First-principles data

[PBEsol] MoSTe, nanosheet (remark: doubtful): E_vac − E_CBM = 4.76 eV